DFT results

1. MgY2N (space group P63/mmc): PET-OMat-S (machine-learned potential) bulk modulus 56 GPa
2. trigonal Hf2Se2Te4W (space group No. 156): rVV10 bulk modulus 34 GPa